Calculated properties

r2SCAN+D3(BJ)-ATM predicts that trigonal HfZrVN3 (hafnium zirconium vanadium nitride) (P3m1, no. 156) (+6.75% shear deformation between [11-20] and [0001]) (remark: doubtful) has a density of states within about 0.2 eV of the Fermi level of 0.495 states/eV per atom, an energy relative to the unstrained cell of 30.12 meV/atom and a shear stress of 13.26 GPa.
r2SCAN meta-GGA predicts that hexagonal WC (tungsten carbide) (P63/mmc, no. 194) (pressure: 10 GPa) has a density of states within about 0.2 eV of the Fermi level of 0.263 states/eV per atom.
DFT (PBE) gives tetragonal B2SbN (P-4m2, no. 115) a density of states within about 0.2 eV of the Fermi level of 0.354 states/eV per atom and a mean Fermi velocity of 6.261 10⁵ m/s.
DFT (PBE) gives Pt (Im-3m) a density of states within about 0.2 eV of the Fermi level of 1.015 states/eV per atom, a mean Fermi velocity of 6.528 10⁵ m/s and an energy relative to the fcc structure of 105.1 meV/atom.
DFT-LDA predicts that cubic intermetallic NbZn3 (Pm-3m, no. 221) (fixed VZn3 cell) has a density of states within about 0.2 eV of the Fermi level of 0.306 states/eV per atom and a mean Fermi velocity of 5.985 10⁵ m/s.
TPSS gives B2 ZrCu ((001) plane strained biaxially by +1.5%, remaining dimensions unchanged) a density of states within about 0.2 eV of the Fermi level of 1.411 states/eV per atom and a mean Fermi velocity of 2.883 10⁵ m/s.
DFT (PBEsol) gives CoNiB (Ima2) a density of states within about 0.2 eV of the Fermi level of 1.051 states/eV per atom, a spin polarisation near the Fermi level of -27.56 % and a largest spin moment on one atom of 0.280 μB.
DFT (PBEsol) gives rhombohedral intermetallic Nb3WMo3 (R3m, no. 160) ((0001) plane strained biaxially by +3%, remaining dimensions unchanged) a density of states within about 0.2 eV of the Fermi level of 0.835 states/eV per atom, an energy relative to the unstrained cell of 38.97 meV/atom and a mean in-plane stress, positive in tension of 12.23 GPa.